Calculated properties

Mo(PF3)6 adsorbed on the Mo(110) surface was studied in rev-vdW-DF2, where its longest Mo–P bond in the adsorbed species equals 2.38 Å and its longest F–P bond in the adsorbed species equals 1.58 Å.

a two-atom system of uncharged P and Cr in free space (spin treatment: unrestricted, state: lowest found) was studied in scalar-relativistic r2SCAN, where its expectation value of the S² operator with the atoms 0.5 Å apart equals 0.76, its expectation value of the S² operator with the atoms 0.6 Å apart equals 1.02, its expectation value of the S² operator with the atoms 0.7 Å apart equals 1.46, its expectation value of the S² operator with the atoms 0.8 Å apart equals 3.76, its expectation value of the S² operator with the atoms 0.9 Å apart equals 3.76 and its expectation value of the S² operator with the atoms 1 Å apart equals 0.78.